Simulation summary

| Compound | Symmetry | System | Theory | Remark | net magnetic moment μ [μB per atom] |
|---|---|---|---|---|---|
| HfMnO4(010) surface | No. 13 | film thickness 10.3 Å | HISS | not the ground state | 0.50 |